Ir2S3 (space group Pbcn)
functional: hybrid DFT (HSE06)
computed minimum direct band gap: 1.82 eV

CsPdTlSb$_{2}$ (space group Cmcm)
functional: hybrid DFT (HSE06)
computed minimum direct band gap: 0.81 eV

Sr2(BH4)I3 (space group P3m1)
functional: hybrid DFT (HSE06)
computed minimum direct band gap: 5.06 eV

BiAl(BO₃)₂ (space group C2)
functional: hybrid DFT (HSE06)
computed minimum direct band gap: 5.94 eV
density ρ: 4.09 g/cm3

Li$_{2}$CuTaO$_{4}$ (space group P2/c)
functional: hybrid DFT (HSE06)
computed minimum direct band gap: 3.71 eV

LuGaF$_{6}$ (space group R$\bar{3}$)
functional: hybrid DFT (HSE06)
computed minimum direct band gap: 9.08 eV

La$_{3}$O$_{4}$Br (space group R$\bar{3}$m)
functional: hybrid DFT (HSE06)
computed minimum direct band gap: 5.04 eV

Sr$_{2}$H$_{2}$(BH$_{4}$)I (space group R3m)
functional: hybrid DFT (HSE06)
computed minimum direct band gap: 4.74 eV

rock-salt SnTe (space group Fm-3m)
functional: hybrid DFT (HSE06)
computed minimum direct band gap: 0.17 eV
experimental value: band gap = 0.3 eV (rock-salt, 0 K, direct)

InSb(P$_{2}$O$_{7}$)$_{2}$ (space group Pna2$_{1}$)
functional: hybrid DFT (HSE06)
computed minimum direct band gap: 5.42 eV

NaSb(BO3)2 (space group R-3)
functional: hybrid DFT (HSE06)
computed minimum direct band gap: 5.98 eV
computed band gap including spin-orbit coupling: 5.66 eV

vacancy-ordered double perovskite Rb2TeCl6 (space group Fm-3m)
functional: hybrid DFT (HSE06)
computed minimum direct band gap: 3.45 eV

(NH$_{4}$)$_{2}$NaGaF$_{6}$ (space group Fm$\bar{3}$m)
functional: hybrid DFT (HSE06)
computed minimum direct band gap: 8.44 eV

SrZnSbF (space group P4/nmm)
functional: r2SCAN+rVV10
computed minimum direct band gap: 0.17 eV

Cs3Tl(TeO3)2 (space group P-3)
functional: hybrid DFT (HSE06)
computed minimum direct band gap: 3.62 eV
density ρ: 5.05 g/cm3
energy relative to the most stable decomposition products: 15 meV per atom

RbYTe$_{2}$ (space group P6$_{3}$/mmc)
functional: hybrid DFT (HSE06)
computed minimum direct band gap: 2.92 eV

silver tetracyanoborate (space group P$\bar{4}$3m)
functional: hybrid DFT (HSE06)
computed minimum direct band gap: 6.09 eV

BaPdHfS$_{3}$ (space group Cmcm)
functional: hybrid DFT (HSE06)
computed minimum direct band gap: 0.88 eV

La4O5Se (space group P-3m1)
functional: hybrid DFT (HSE06)
computed minimum direct band gap: 3.60 eV

NOF (space group P212121)
functional: hybrid DFT (HSE06)
computed minimum direct band gap: 5.23 eV

Zn$_{2}$AsPSe$_{6}$ (space group R3)
functional: hybrid DFT (HSE06)
computed minimum direct band gap: 2.08 eV

Rb$_{4}$LiBiSe (space group R3m)
functional: hybrid DFT (HSE06)
computed minimum direct band gap: 0.60 eV
density ρ: 3.26 g/cm3
energy relative to the most stable decomposition products: 73 meV per atom

InSn$_{2}$Br$_{4}$Cl (space group I4/mcm)
functional: hybrid DFT (HSE06)
computed minimum direct band gap: 3.24 eV

Bi2BrCl (space group Cm)
functional: hybrid DFT (HSE06)
computed minimum direct band gap: 1.23 eV